DFT results

formula, system, method, remark, n-type SBH (polarization away from the interface) [eV], n-type Schottky barrier with polarisation pointing towards the interface [eV], hole Schottky barrier height with polarization pointing away from the interface [eV], Φp (P pointing toward the interface) [eV]
shorted capacitor of tetragonal (P4mm) BaTiO3 (001) between Ru(0001) electrodes, "11 cation planes thick, ending in TiO2, hcp Ru strained to fit the film, abrupt single-domain model", RPBE on r2SCAN+rVV10 geometries, "the same calculation in HSE06 missed its lab check; carriers spilled into the film in r2SCAN+rVV10, so barriers and fields reflect a pinned band edge, not the interface", 0.01, -0.27, 1.87, 2.15
"MFM capacitor at V = 0 (film: Pca21 ZrO2 (001), both electrodes: Mo (110))", "8 cation planes thick, bcc Mo strained to fit the film, abrupt single-domain model, polarization counted from cubic fluorite, with 1/2 O added for each outermost cation at its top interface, polarized away from the top interface", PBEsol on r2SCAN+rVV10 geometries, the same calculation in HSE06 missed its lab check, 1.04, 1.23, 2.79, 2.60
polar Pca2_1 Hf0.5Zr0.5O2(001) slab between the Ta faces of two TaN(111) electrodes shorted together, "abrupt-interface monodomain model, ordered alloy 8 cation planes thick, TaN (rock salt) epitaxially strained to the film, P vs. cubic fluorite, added O coverage of 1/2 per outermost cation at the upper interface, P toward the lower interface", r2SCAN+rVV10, the same calculation in HSE06 missed its lab check; an electrode reconstructed, 0.71, 1.79, 3.92, 2.84
short-circuited LaNiO3(001)/wurtzite GaN(0001)/LaNiO3(001) capacitor with NiO2-terminated electrodes, "8-cation-layer film, cubic perovskite LaNiO3 coherently strained to the film, monodomain", HSE06 band edges on the r2SCAN+rVV10 line-up, "this method missed its lab check; an electrode reconstructed; an interface reacted; sensitive to spin; in GaN, electron barriers came out too high and hole barriers too low", 1.51, 1.44, 1.75, 1.82